spin-polarized r2SCAN+rVV10 on geometries relaxed without spin run on ferroelectric Pca2_1 Hf0.5Zr0.5O2(001) film sandwiched between Ta-terminated TaN(111) electrodes under short-circuit conditions, 8 cation planes thick, ordered alloy, rock-salt TaN strained to fit the film, abrupt single-domain model, polarization counted from cubic fluorite, with 1 O added for each outermost cation at its top interface (remark: not checked against measurements; an electrode reconstructed) finished: [E(P↑) − E(P↓)]/A = 0.30 J/m²
PBEsol with a finer k-mesh on r2SCAN+rVV10 geometries run on a shorted capacitor of polar (Pca21) ZrO2 (001) between W(110) electrodes, 8 cation planes thick, bcc W strained to fit the film, abrupt single-domain model, polarization counted from cubic fluorite, with 1/2 O removed for each outermost cation at its top interface (remark: not checked against measurements) finished: [E(P↑) − E(P↓)]/A = 0.17 J/m²
PBEsol with a finer k-mesh on r2SCAN+rVV10 geometries run on shorted capacitor of wurtzite Al0.67Sc0.33N (0001) on Pt(111) and under Nb-ended NbN(111), 8 cation planes thick, ordered alloy with zigzag chains of the rarer cation, fcc Pt and rock-salt NbN strained to fit the film, abrupt single-domain model (remark: not checked against measurements; the top electrode is strained by up to 5.0%) finished: [E(P↑) − E(P↓)]/A = 2.31 J/m²
spin-polarized r2SCAN+rVV10 on geometries relaxed without spin run on parallel-plate capacitor of wurtzite-type Al0.67Sc0.33N(0001) with both Mo(110) plates grounded, 8 cation planes thick, ordered alloy with zigzag chains of the rarer cation, bcc Mo strained to fit the film, single domain, with Ti in place of the metal of the electrode's first plane at its top interface (remark: not checked against measurements; an interface reacted; an energy is sensitive to the k-mesh) finished: [E(P↑) − E(P↓)]/A = 0.99 J/m²
PBEsol on r2SCAN+rVV10 geometries run on shorted Hf0.5Zr0.5O2-based FeCAP (Pca21 phase, (001) orientation) with CoSi2(001) electrodes terminated by silicon, 8 cation planes thick, ordered alloy, fluorite-type CoSi2 strained to fit the film, abrupt single-domain model, polarization counted from cubic fluorite, with 1/2 O added and 1/2 H added for each outermost cation at its top interface (remark: not checked against measurements; the electrode is strained by up to 5.1%; an electrode reconstructed) finished: [E(P↑) − E(P↓)]/A = 0.33 J/m²
LDA on r2SCAN+rVV10 geometries run on ferroelectric Pca2_1 Hf0.5Zr0.5O2(001) film sandwiched between O-terminated RuO2(100) electrodes under short-circuit conditions, 8 cation planes thick, ordered alloy, rutile RuO2 strained to fit the film, abrupt single-domain model, polarization counted from cubic fluorite, with 1/2 O removed and 1/2 F added for each outermost cation at its top interface (remark: not checked against measurements; an electrode reconstructed; an energy is sensitive to spin) finished: [E(P↑) − E(P↓)]/A = 0.31 J/m²
r2SCAN+rVV10 run on shorted FeCAP made of (111)-oriented Pca21 Hf0.5Zr0.5O2 and Ru(0001) electrodes, 6 cation planes thick, ordered alloy, hcp Ru strained to fit the film, abrupt single-domain model, polarization counted from cubic fluorite, with V in place of all the outermost cations and 1/2 O added for each outermost cation at its top interface (remark: not checked against measurements) finished: [E(P↑) − E(P↓)]/A = -0.49 J/m², top-electrode voltage at which both polarization states are equally stable (to first order) = 0.65 V
spin-polarized r2SCAN+rVV10 on geometries relaxed without spin run on parallel-plate capacitor of wurtzite-type Al0.67Sc0.33N(0001) with both Pt(111) plates grounded, 8 cation planes thick, ordered alloy with zigzag chains of the rarer cation, fcc Pt strained to fit the film, abrupt single-domain model, with Sc in place of all the outermost cations at its top interface (remark: not checked against measurements) finished: [E(P↑) − E(P↓)]/A = -0.78 J/m²
PBEsol with a finer k-mesh on r2SCAN+rVV10 geometries run on shorted FeCAP made of (111)-oriented Pca21 HfO2 and Ru(0001) electrodes, 6 cation planes thick, hcp Ru strained to fit the film, abrupt single-domain model, polarization counted from cubic fluorite, with 1 O added for each outermost cation at its top interface (remark: not checked against measurements) finished: [E(P↑) − E(P↓)]/A = -0.48 J/m²
LDA on r2SCAN+rVV10 geometries run on ferroelectric Pca2_1 Hf0.5Zr0.5O2(001) film sandwiched between Ti-terminated TiN(111) electrodes under short-circuit conditions, 8 cation planes thick, ordered alloy, rock-salt TiN strained to fit the film, abrupt single-domain model, polarization counted from cubic fluorite, with W in place of all the outermost cations and 1 O added for each outermost cation at its top interface (remark: not checked against measurements) finished: [E(P↑) − E(P↓)]/A = -1.10 J/m²